At the LAK on r2SCAN geometries level, a Ga atom (with a share of the trapped electrons; neighbours O at 1.87, 1.87 and 1.88 Å; nearest metal In at 2.60 Å; 3.42 Å from the defect) at interstitial H (charge -1; as a hydroxyl; nearest metals Zn at 2.3 Å, In at 2.6 Å, Zn at 2.9 Å, In at 2.9 Å and Ga at 2.9 Å) in low-density amorphous structure of InGaZnO₄ at 5.53 grams per cubic centimetre (remark: such values missed their lab check; a learned potential made the glass; metals trap two of the electrons, and in HSE06 such forms are almost never as stable as charge +1; the sign means little, as η is near 1) shows a C_Q (e²qQ/h) of ⁷¹Ga of -15.6 MHz and an EFG asymmetry parameter η of 0.83.